First-principles data

At the ωB97M-V//PBE0-D3(BJ) level, the gas-phase reaction GaH2(OtBu) → GaH + tBuOH (remark: not checked against measurements) shows a one-step activation enthalpy at 298 K of 231.7 kJ mol⁻¹, a one-step Gibbs energy of the transition state relative to the reactants at 298 K and 1 bar of 229 kJ mol⁻¹, a one-step Gibbs energy of the transition state relative to the reactants at 500 K and 1 bar of 227 kJ mol⁻¹ and a one-step Gibbs energy of the transition state relative to the reactants at 700 K and 1 bar of 227 kJ mol⁻¹.
At the RPBE + Boltzmann transport with electron-phonon scattering level, D022-TiGa3 (space group I4/mmm) (remark: the same calculation in r2SCAN missed its lab check on Hall coefficients for a constant mean free path) shows an ordinary Hall coefficient for B ∥ a and ω_cτ ≪ 1 at 295 K (R_H < 0 for electrons) of -0.162 ×10⁻¹⁰ m³/C, a weak-field ordinary Hall constant at 295 K for a c-axis field (positive if hole-like) of 1.69 ×10⁻¹⁰ m³/C, an ordinary ⟨R_H⟩ (295 K, B → 0, orientation average) of 0.454 ×10⁻¹⁰ m³/C and a phonon-limited Hall mobility at 295 K from direction-averaged transport coefficients of 3.3 cm2/V·s.